HSE06 ΔSCF on r2SCAN+rVV10 geometries run on clean m-ZrO2(-111), surface Zr atom (bonded to 6 O, and to O of the adsorbate; 1.3 Å below the adsorbate-free surface's top heavy atom) beside intact adsorbed CF3COOH, surface coverage 0.75 nm⁻² (remark: its lab check passed, but had no case like this; at best metastable, as a reacted form is lower; a bond of the surface opens; less sure for a transition metal in a compound) finished: XPS chemical shift of Zr 3d5/2 from the substrate component = 0.17 eV